solid Ga(CH6N2)(Me)3 (CH6N2 has SMILES CNN) (molecular crystal, space group P21/c, 4 formula units per primitive cell) was studied in rev-vdW-DF2, where its average Ga–C bond length equals 2.001 Å, its average Ga–N bond length equals 2.149 Å, its closest approach of nitrogen and hydrogen atoms in different molecules equals 1.92 Å, its shortest intermolecular N···N distance equals 2.97 Å, its shortest intermolecular H···H distance equals 2.08 Å and its closest approach of gallium and carbon atoms in different molecules equals 4.17 Å.
Ga–N bond cleavage in Ga(OH)2(H2O)-NHGa(OH)2(H2O) (GaN cluster model) by HF2⁻ and NH4⁺ in aqueous solution (3 further explicit waters, etchant at 1 mol/L, its parts already together, a path on which the metal first binds the new group) was studied in LC-ωPBE-D3(BJ)/SMD//B3LYP-D4 (remark: this method missed its lab check; includes the metal's uptake of water; the metal may hold too few waters; forms with a further bridge, which can be much lower, were left out), where its ΔG(separated reactants → product complex) at 25 °C equals -38.9 kJ mol⁻¹.
Within transition-state theory with Eckart tunneling on r²SCAN-D4//ωB97X-D3(BJ), the gas-phase reaction HfCpCl3 + Si(NH2)4 → Hf(NHSi(NH2)3)Cl3 + CpH (second reactant: a molecular model of an amino group; surface modeled: silicon nitride) (remark: not checked against measurements; the pair has a much lower bound form, so the molecule may stay on the site instead; another of the model's groups binds in the highest saddle, which may lie too low) is found to have a log₁₀[k∞(100 °C)/(cm³ molec⁻¹ s⁻¹)] of -21.6, a log₁₀[k∞(200 °C)/(cm³ molec⁻¹ s⁻¹)] of -20.5, a log₁₀[k∞(300 °C)/(cm³ molec⁻¹ s⁻¹)] of -19.8 and a log₁₀[k∞(400 °C)/(cm³ molec⁻¹ s⁻¹)] of -19.2.
Within PBEsol, a Ta atom occupying a Ga lattice site in zinc-blende gallium phosphide (space group F-43m) (neutral, 2 unpaired electrons) (remark: from a small supercell, whose images affect the defect strongly) is found to have an isotropic on-site force constant of Ta of 17.7 eV/Å².
Within r²SCAN+rVV10, the reaction [C6H13S]* + HfCl4 → Cl* + [C6H13S]HfCl3 at a full inhibitor layer of hexanethiol (bound by HexSH → C6H13S* + ½ H2; 6.1 per nm²) on bare W(110) (1.48 nm² cell) (remark: not checked against measurements) is found to have an overall energy change of reaction from isolated reactants to isolated products of 2.51 eV.
Within LAK on r²SCAN geometries, an O atom (neighbours Zn at 1.87 Å (which has 4 O), Zn at 1.88 Å (4 O), Zn at 1.93 Å (4 O); 2.84 Å from the defect) at an O vacancy holding one H (charge -1; as H on metal; the missing O was bonded to 4 Zn; nearest metals Zn at 1.6 Å, Zn at 1.8 Å, Zn at 1.9 Å, Zn at 2.1 Å and Zn at 2.9 Å) in amorphous Ga-Zn oxide (Ga:Zn = 1:2) (remark: such values missed their lab check; a learned potential made the glass; it may ionize in a larger cell; metals trap two of the electrons, and in HSE06 such forms are almost never as stable as charge +1) is found to have a C_Q(¹⁷O) of 4.08 MHz and an EFG asymmetry parameter η of 0.62.
Within PBE0-D3(BJ), the gas-phase reaction Sn(OH)3 → Sn(OH)2 + OH (remark: not checked against measurements) is found to have a ΔH_diss(298 K) of the bond of 176.3 kJ mol⁻¹ and a reaction entropy at 298 K and 1 bar of 120 J/(mol K).
Within r²SCAN+rVV10, Lu- and Ta-codoped o-ZrO2 (Pca2₁), Lu at 6.25% and Ta at 6.25% of the cation sublattice (stress-free, one quasi-random Zr28Lu2Ta2O64 cell, single domain, axis 1 the long one and 3 along the polarization as counted from fluorite) (remark: not checked against measurements) is found to have a C44 of 87 GPa, a C55 of 89 GPa and a C66 of 125 GPa.
Within PBE0-D3(BJ)//ωB97X-D3(BJ), the addition channel of the gas-phase RuOF4 + NH3 reaction leading to Ru(NH2)(OH)F4 (remark: not checked against measurements; spin-contaminated) is found to have an activation enthalpy ΔH‡ at 298 K for the triplet pathway from isolated reactants of 75.7 kJ mol⁻¹.
The reaction O-H* + Ru(C6H6)(chd) → O-Ru(chd)(C6H6·H)* (Ru(C6H6)(chd) = (benzene)(1,3-cyclohexadiene)ruthenium) on methylated amorphous SiO2 (a model of SiOCH), with 2.8 Si-CH3 and 1.4 OH per nm² (1.45 nm² cell) was studied in r²SCAN+rVV10 (remark: one patch of a glass that a learned potential made; the slab may have a lower form), where its q_Bader of the reacting O atom at the transition state equals -1.45 e, its q_Bader of the reacting H atom at the transition state equals 0.42 e, its q_Bader of the reacting Ru atom at the transition state equals 0.79 e and its q_Bader of the reacting C atom at the transition state equals -0.14 e.
Within r²SCAN on r²SCAN+rVV10 geometries, a Zr atom (in C11H24N3Zr; bonded to 3 N and 5 C, and to O of the surface) of reacted ZrCp(NMe2)3 (turned into C11H24N3Zr (with H from the slab, on O)) on silicon (100) surface (2×1) whose dimers each carry one hydrogen atom and one OH group, with all the groups on the same side of the row (coverage 0.85 per nm²) (remark: other products may be lower; less sure, as electrons probably drifted into a level that the hole pulls down) is found to have a Bader atomic charge q(Zr) in the core-hole final state, hole charge counted of 2.26 e and a core-hole-induced increase in the adsorbate's Bader electron count (overestimates CT) of 0.28.
Within r²SCAN on r²SCAN+rVV10 geometries, a free-standing (112)-oriented anatase TiO2 film (I41/amd, 4 cation layers thick) (bare) (remark: not checked against measurements; these methods wrongly put other TiO2 phases below rutile) is found to have a total energy referenced to the bulk rutile structure (space group P42/mnm) of 402.2 meV per cation and a ΔE_bulk of the parent crystal vs. rutile (P42/mnm) of -42.5 meV per cation.
Within PBEsol ΔSCF on r²SCAN+rVV10 geometries, an N atom (in C2H6N; bonded to 2 C, and to 2 Mo of the surface) of the adsorbed product of the step SiMe3(NMe2) → SiMe3* + NMe2* on Mo(110) with one threefold-site O atom per two top-layer Mo atoms (2×1 periodicity) (coverage 0.89 per nm²) (remark: not checked against measurements; the product may have lower forms) is found to have a N 1s core-level shift vs. N bound to 2 C and Si in gas-phase DMATMS after adding the work function of the adsorbate-free surface of -0.29 eV.
the reaction between H3PO4 and Ge(OH)2(GeH3)2 in aqueous solution giving P(O)(OH)2(OGe(OH)2(GeH3)) and GeH4 (undissociated molecules at 1 mol/L in pure water, no explicit solvent) was studied in ωB97M-V/C-PCM//B3LYP-D4 (remark: checked against only a few measurements), where its G(products) − G(reactants) at 25 °C equals -33.0 kJ mol⁻¹.
gaseous NiHF (name: fluorohydridonickel) was studied in ωB97M-V//ωB97X-D3(BJ), where its multiplicity of the most stable spin state equals 3.
ZnLiGe (space group P-6m2) (r2SCAN structure) was studied in PBEsol + Boltzmann transport with a constant mean free path (remark: the same calculation in r2SCAN missed its lab check; so anisotropic that a polycrystal's value can lie far from the mean), where its single-band carrier concentration at 295 K from the absolute value of the mean RH equals 0.743 ×10²² cm⁻³ and its μH/λ at 295 K (mean free path λ in nm) equals 3.37 cm2/V·s.
Within ωB97M-V without VV10//ωB97X-D3(BJ), gaseous BEt3 (name: triethylborane) (remark: not checked against measurements) is found to have an orientationally averaged static electronic polarizability of 13.4 Å^3.
interstitial O in amorphous In-Zn oxide (In:Zn = 2:1) (at a site where it rests at charge 0 as a peroxide ion, with O bonded to In at 2.11 Å, In at 2.23 Å, and O bonded to Zn at 1.97 Å, In at 2.20 Å) was studied in HSE06 (remark: a learned potential made the glass; not checked against measurements, and a related check on crystals missed; one site in one model), where its ε(0/-2) − Ev equals 1.62 eV.
A C atom occupying an O lattice site in β-gallium oxide (space group C2/m) (on the O site with 3 Ga neighbours at a mean 1.91 Å, net spin 1 μB at charge +3 and 0 μB at charge +2, in a metastable form at charge +3) was studied in HSE06 (remark: it has rearranged away from the named sites; one charge is never the lowest (negative U); from an extrapolated curve; such barriers missed their lab check, and real ones can be far lower), where its classical activation energy for electron capture at charge +3, from the CC diagram equals 0.21 eV.
Within HSE06 (relaxed in HSE06), the N dopant at the O site of amorphous In-Zn-O with cation ratio In:Zn = 1:5 (at an O site originally bonded to Zn at 2.02 Å, Zn at 2.04 Å, Zn at 2.05 Å, In at 2.30 Å) (remark: a learned potential made the glass; not checked against measurements, and a related check on crystals missed; one site in one model) is found to have an Ec − ε(+1/0) of 0.30 eV, an Ec − ε(0/-1) of 0.80 eV, an ε(+1/-1) − Ev of 1.46 eV, an ε(+1/0) − Ev of 1.71 eV and an ε(0/-1) − Ev of 1.21 eV.
Within PBEsol, Al substituting for Hf in an orthorhombic Hf0.5Zr0.5O2 capacitor with TiN(111) electrodes and 5.6 additional O atoms per nm² (3.1 Å from the electrode's outer plane at interface 1, in the orthorhombic Hf0.5Zr0.5O2, at a site bonded to 7 O, 6.3×10¹³ per cm²) (remark: one site in one model) is found to have a defect-induced gain in Bader electrons of the electrode of -0.35 and a charge state of the Al atom by Bader charge partitioning of 2.52 e.
Rh thermal ALD on Rh(211) with Rh(CH2CHCH2)3 as the precursor and NH3 as the co-reactant (doses: 10 Pa for 2 s then 100 Pa for 10 s, with 5 s purges) was studied in a mean-field microkinetic model on r²SCAN+rVV10//rev-vdW-DF2 (worse than guessing on published processes) (remark: this model missed its lab check; every site acts as a step edge in the model; the precursor already loosens a ligand as it lands; the model has no sink for the precursor's carbon, so any that stays limits growth; the slab's lower magnetic state isn't used; self-limited growth), where its net number of Rh atoms deposited per unit area per cycle at 400 °C equals 1.5 atoms/nm².
Within r²SCAN+rVV10, Li-Hf co-doped wurtzite GaN with 4.17% Li and 8.33% Hf on the cation sites (stress-free, one quasi-random Ga42Hf4Li2N48 cell, single domain) (remark: not checked against measurements) is found to have a piezoelectric tensor element e33 of 1.02 C m⁻², a piezoelectric tensor element e31 of -0.46 C m⁻², a piezoelectric tensor element e15 of -0.29 C m⁻² and an e31,f of -0.78 C m⁻².
Within ωB97X-D3(BJ), the gas-phase reaction MoOF4 + SiH(NH2)3 → MoH(O)F3 + SiF(NH2)3 (second reactant: a molecular model of a hydride on nitride; surface modeled: silicon nitride) is found to have an entropy of reaction at 298 K and 1 bar of 14.8 J/(mol K) and a zero-point vibrational energy contribution to the heat of reaction of -0.2 kJ mol⁻¹.